Calculated properties

## a Si vacancy with added 2 H near the interface of pseudomorphic Si0.75Ge0.25 on Si(001), 3.4 Å into the Si from interface 1
hybrid DFT (HSE06) results
remark: one site in one model; a nearby site is lower; a lower state of another sort isn't counted; not checked against measurements
binding energy (positive if bound) relative to 2 separate atoms of interstitial H 6.8 Å into the Si (Fermi level at the VBM of Si0.75Ge0.25): 3.88 eV
binding energy (positive if bound) relative to 2 separate atoms of interstitial H 6.8 Å into the Si (Fermi level at mid-gap of Si0.75Ge0.25): 4.79 eV